Calculated properties

When rhombohedral KB2NbO6 (R-3, no. 148) is calculated with GGA-PBEsol, the C33 is 39.38 GPa, the C44 is 12.50 GPa and the Poisson's ratio (Voigt–Reuss–Hill average) is 0.240. When trigonal SnHf3CGe3 (P3m1, no. 156) (at the lattice parameters of SnPb3CGe3) is calculated with r²SCAN (remark: without LO-TO splitting), the highest phonon wavenumber at q = 0 (without LO–TO splitting) is 619 cm^-1. When CaGaAlSe4 (Cmcm) is calculated with PET-OMat-S (machine-learned potential), the VRH shear modulus G is 16.10 GPa, the Young's modulus (Voigt–Reuss–Hill average) is 42.95 GPa, the Γ-point frequency of the computational cell's topmost phonon branch is 369.1 cm^-1, the Poisson's ratio (Voigt–Reuss–Hill average) is 0.334, the polycrystalline longitudinal sound velocity is 4.037 km s⁻¹ and the vt (polycrystal) is 2.017 km s⁻¹. When monoclinic In3GaAlN5 (Cm, no. 8) (external pressure of 4 GPa) is calculated with HSE06, the a-axis lattice constant is 11.13 Å, the unit cell dimension b is 3.325 Å, the c-axis length is 8.188 Å, the ρ_calc is 6.458 g cm⁻³, the mean distance to the closest neighbouring atom is 1.972 Å and the mean distance d_avg of the 4 nearest atoms from the N site is 2.049 Å. When monoclinic Ca2Ti2SnSiO10 (C2, no. 5) (+2.25% equibiaxial strain in (010), other strain components zero) is calculated with r²SCAN, the lowest ω_opt(Γ) (< 0 if imaginary) is -215.1 cm^-1. We ran rVV10 on cubic CSe (P213, no. 198) and found that its atomic volume is 25.9 Å^3/atom. We ran r²SCAN on orthorhombic VNi5 (Cmmm, no. 65) and found that its atomic volume is 10.7 Å^3/atom. We ran SOGGA on tetragonal WRuAl2 (I4/mmm, no. 139) and found that its density of states within about 0.2 eV of the Fermi energy is 0.707 states/eV per atom and its mean carrier speed at the Fermi energy is 5.282 10⁵ m/s.